Within LAK on r2SCAN geometries, heavily doped InAs (F-43m) with 1.56% substitution of In by Be ([Be] = 2.8×10²⁰ cm⁻³) (periodic array of neutral dopants, at the undoped r2SCAN+rVV10 lattice, no spin-orbit coupling) (remark: not checked against measurements) is found to have a Fermi level below the valence band edge (undoped host with as many holes in rigid bands) of 0.111 eV and a density of states at the Fermi level (undoped host with as many holes in rigid bands) of 3.8e+21 per eV per cm³.

Mo_2 cluster on Si(111):H with each top-layer Si atom bonded to one H (lowest form found, including any reaction with the surface) was studied in HSE06+D3(BJ)//r2SCAN+rVV10 (remark: the same calculation in r2SCAN+rVV10 missed its lab check; it reacts with the surface, and a lower structure may well be missing), where its binding energy per atom against isolated adatoms (positive if bound) equals 0.65 eV and its binding energy per atom against free atoms (positive if bound) equals 3.01 eV.